{"compound": "Al-doped, O-deficient tetragonal ZrO2 (P42/nmc) with Al on 12.5% of cation sites and compensating vacancies on 3.12% of O sites", "system": "Zr28Al4O62 SQS supercell, one configuration, matched to the polar phase's (001) plane at 0% biaxial strain, own lowest-energy orientation", "method": "HSE06 on r2SCAN+rVV10 geometries", "remark": "not checked against measurements; the tetragonal cell is distorted, and is tetragonal only on average", "theoretical band gap (counting any defect levels) [eV]": 5.4}